Calculated properties

rev-vdW-DF2//PBE0-D3(BJ) run on gas-phase reaction Al(CH3CH(CH2)CH3)2(dmap) → AlH(CH3CH(CH2)CH3)(dmap) + CH3C(CH2)CH3, dmap: 1-dimethylamino-2-propoxide (remark: the same calculation in ωB97M-V missed its lab check on main-group barriers) finished: activation enthalpy at 298 K (one step) = 148.4 kJ/mol
transition-state theory on HSE06-D3(BJ)//r2SCAN+rVV10 run on OH-terminated amorphous HfO2 (6.7 OH nm⁻²), reaction MoF6 → MoF5* + F* (with one of the surface's O pulled off it and onto the Mo in the product's settled form), 1.19 nm² surface unit cell, gas-phase pressure of 10 Pa (remark: r2SCAN+rVV10 missed its lab check on sticking probabilities; a higher saddle may lie on the way; one patch of a glass that a learned potential made; other bonds change too) finished: log10 of the reverse rate constant in s⁻¹ (250 °C) = -0.7, log10 of the reaction probability per collision (250 °C) = 0.0
ωB97M-V//ωB97X-D3(BJ) run on gas-phase dissociative ionization e⁻ + MoOCl(NEt2) → MoCl(NEt2)⁺ (rearranged) + O + 2 e⁻ (remark: not checked against measurements; a ground state's spin is unsure) finished: thermochemical threshold energy at 0 K = 13.05 eV
scalar-relativistic CCSD(T) run on an isolated pair of neutral Zr and Ba atoms, lowest electronic state found, head-on collision, by centre-of-mass energy (remark: not checked against measurements) finished: distance of closest approach (at 3000 eV) = 0.508 Å